Simulation summary

## UB2C in R-3m
DFT-PBE results
crystal density: 10.25 g cm⁻³
E_hull (compound itself excluded from the hull): 55 meV atom⁻¹
cohesive energy E_c: 7.04 eV atom⁻¹
electronic DOS g(E_F): 0.63 per eV per atom

## NiRuTaTe2 in P-1
r2SCAN+rVV10 results
formation enthalpy: -0.33 eV atom⁻¹

## YMnAsN in Pmmn, no. 59
DFT (LDA) results
net magnetization after relaxing the spin orientations: 0.00 T
energy of the FM state above the lowest magnetic order (collinear or noncollinear): 162 meV per magnetic atom

## ZrTaN2 in P6_3/mmc, no. 194
DFT (r2SCAN) results
formation enthalpy: -1.50 eV atom⁻¹